With r²SCAN, we obtain for Nb3W5 intermetallic in Im-3m a 11 component of the elastic stiffness tensor in Voigt notation of 447 GPa, a 12 component of the elastic stiffness tensor in Voigt notation of 176 GPa and a 44 component of the elastic stiffness tensor in Voigt notation of 85.5 GPa. Calculations on CrZrTi2S6 in R3 with r²SCAN yield a 11 component of the elastic stiffness tensor in Voigt notation of 143 GPa, a 12 component of the elastic stiffness tensor in Voigt notation of 50.2 GPa, a 13 component of the elastic stiffness tensor in Voigt notation of 65.8 GPa, a 33 component of the elastic stiffness tensor in Voigt notation of 159 GPa, a 44 component of the elastic stiffness tensor in Voigt notation of 58.8 GPa and a 14 component of the elastic stiffness tensor in Voigt notation of -8.9 GPa. With r²SCAN, we obtain for Gd3NCl6 in P-1 a 44 component of the elastic stiffness tensor in Voigt notation of 18.6 GPa, a 55 component of the elastic stiffness tensor in Voigt notation of 18.0 GPa, a 66 component of the elastic stiffness tensor in Voigt notation of 24.1 GPa, a 14 component of the elastic stiffness tensor in Voigt notation of 4.5 GPa, a 15 component of the elastic stiffness tensor in Voigt notation of -1.4 GPa and a 16 component of the elastic stiffness tensor in Voigt notation of -3.2 GPa. With r²SCAN, we obtain for YPd9Sn2 intermetallic in P4/mmm a 11 component of the elastic stiffness tensor in Voigt notation of 215 GPa, a 12 component of the elastic stiffness tensor in Voigt notation of 123 GPa, a 13 component of the elastic stiffness tensor in Voigt notation of 128 GPa, a 33 component of the elastic stiffness tensor in Voigt notation of 214 GPa, a 44 component of the elastic stiffness tensor in Voigt notation of 76.8 GPa and a 66 component of the elastic stiffness tensor in Voigt notation of 70.5 GPa.